Calculations on thermal ALD of Mo on Mo(110) using Mo(C6H6)(CO)3 and CH3CH(CH3)OH (doses: 10 Pa for 2 s then 100 Pa for 10 s, with 5 s purges) with a mean-field microkinetic model on optB88-vdW//rev-vdW-DF2 (worse than guessing on published processes) (remark: this model missed its lab check; the model has no sink for the precursor's carbon, so any that stays limits growth; no growth of Mo, with solid C favoured; that may be false, as this functional puts deposition too far uphill; the precursor alone deposits more if its residues can form a compound) yield a net number of Mo atoms deposited per unit area per cycle at 300 °C of 0.10 atoms/nm².